Crystal; Symmetry; Case; Functional; Remark; net spin moment [μ_B/atom]; expt.
NiPtFeMn; P4mm, #99; (110) slab, 11.4 Å slab; DFT-PBEsol; -; 1.89; -
Co; -; (111) film, thickness of about 8 Å, with substitution of the outermost Co by Pd; AM05; -; 0.94; -
full-Heusler AlCo2Cr; -; (110) slab, 8.0 Å slab; WC; doubtful; 0.39; -
Au2Mn; I4/mmm, #139; (001) slab, 4.3 Å slab; DFT-PBEsol; -; 1.49; -
orthorhombic FeB4; -; (010) slab, 7.9 Å slab; DFT-PBEsol; -; 0.06; -
L10 FeNi; -; (101) slab, 12.1 Å slab; DFT-PBEsol; -; 1.62; -
CoFe; Pm-3m; (110) surface, 9.9 Å film; DFT-r2SCAN; -; 2.33; -
MnCdTe2; P-3m1, #164; (11-20) slab, 8.1 Å slab; DFT (LDA); -; 1.23; -
NiCoFe2; Imm2, #44; (100) slab, 7.4 Å slab; DFT-PBE; -; 1.96; -
bcc Fe; Im-3m, #229; (111) slab, 8.9 Å slab; AM05; -; 2.34; -
Heusler SnCo2Ti; -; -; WC; -; 0.50; saturation moment per atom 0.5 μB (L2_1 Heusler)
CrF2; P21/c, #14; -; DFT-r2SCAN; -; 1.33; -